Computed values

rhombohedral La₂Ge₂Te (R3̄m, No. 166)
functional: r2SCAN+rVV10
remark: metallic, and in good metals electrons carry most of the heat
bulk over shear modulus: 2.52
longitudinal sound speed: 3.84 km/s
transverse sound speed: 1.96 km/s
mean sound speed: 2.19 km/s
Debye temperature: 215 K
minimum lattice thermal conductivity: 0.47 W/(m K)

Sr3Cu2Ga7 (R-3m)
functional: r²SCAN
remark: metallic, and in good metals electrons carry most of the heat
bulk over shear modulus: 1.51
longitudinal sound speed: 4.31 km/s
transverse sound speed: 2.56 km/s
mean sound speed: 2.83 km/s
Debye temperature: 310 K
minimum lattice thermal conductivity: 0.71 W/(m K)

rhombohedral Sr₂PdAl₃ (R3̄m, No. 166)
functional: r²SCAN
remark: metallic, and in good metals electrons carry most of the heat
bulk over shear modulus: 1.58
longitudinal sound speed: 4.98 km/s
transverse sound speed: 2.92 km/s
mean sound speed: 3.24 km/s
Debye temperature: 342 K
minimum lattice thermal conductivity: 0.76 W/(m K)

monoclinic trisodium niobate (Na₃NbO₄) (C2/m, No. 12)
functional: r²SCAN
bulk over shear modulus: 1.51
longitudinal sound speed: 6.04 km/s
transverse sound speed: 3.59 km/s
mean sound speed: 3.97 km/s
Debye temperature: 515 K
minimum lattice thermal conductivity: 1.4 W/(m K)

tetragonal Ba₂Ca₂Bi₂Se (I4/mmm, No. 139)
functional: r2SCAN+rVV10
bulk over shear modulus: 1.56
longitudinal sound speed: 3.45 km/s
transverse sound speed: 2.03 km/s
mean sound speed: 2.25 km/s
Debye temperature: 200 K
minimum lattice thermal conductivity: 0.37 W/(m K)

rhombohedral Ti₅Sn₂N₃ (R3̄m, No. 166)
functional: r²SCAN
remark: metallic, and in good metals electrons carry most of the heat
bulk over shear modulus: 1.89
longitudinal sound speed: 6.60 km/s
transverse sound speed: 3.67 km/s
mean sound speed: 4.09 km/s
Debye temperature: 514 K
minimum lattice thermal conductivity: 1.4 W/(m K)

AlF3 (Cmmm)
functional: r²SCAN
bulk over shear modulus: 1.82
longitudinal sound speed: 7.42 km/s
transverse sound speed: 4.18 km/s
mean sound speed: 4.65 km/s
Debye temperature: 598 K
minimum lattice thermal conductivity: 1.6 W/(m K)

tetragonal Nb₃VMn₄ (P4/mmm, No. 123)
functional: r²SCAN
remark: metallic, and in good metals electrons carry most of the heat
bulk over shear modulus: 1.94
longitudinal sound speed: 5.55 km/s
transverse sound speed: 3.07 km/s
mean sound speed: 3.42 km/s
Debye temperature: 419 K
minimum lattice thermal conductivity: 1.1 W/(m K)

hexagonal Y₃PtGa₅ (P6̄2m, No. 189)
functional: r²SCAN
remark: metallic, and in good metals electrons carry most of the heat
bulk over shear modulus: 1.45
longitudinal sound speed: 4.93 km/s
transverse sound speed: 2.96 km/s
mean sound speed: 3.27 km/s
Debye temperature: 361 K
minimum lattice thermal conductivity: 0.83 W/(m K)

tetragonal strontium tin oxide (SrSnO₃) (P4/mbm, No. 127)
functional: r²SCAN
bulk over shear modulus: 1.72
longitudinal sound speed: 6.73 km/s
transverse sound speed: 3.85 km/s
mean sound speed: 4.28 km/s
Debye temperature: 538 K
minimum lattice thermal conductivity: 1.4 W/(m K)

monoclinic RbC₄N₅ (P2₁/c, No. 14)
functional: r²SCAN
bulk over shear modulus: 2.27
longitudinal sound speed: 3.25 km/s
transverse sound speed: 1.71 km/s
mean sound speed: 1.92 km/s
Debye temperature: 221 K
minimum lattice thermal conductivity: 0.56 W/(m K)

tetragonal BaCa₂LaRu (P4/mmm, No. 123)
functional: r²SCAN
remark: metallic, and in good metals electrons carry most of the heat
bulk over shear modulus: 1.79
longitudinal sound speed: 3.52 km/s
transverse sound speed: 1.99 km/s
mean sound speed: 2.21 km/s
Debye temperature: 197 K
minimum lattice thermal conductivity: 0.37 W/(m K)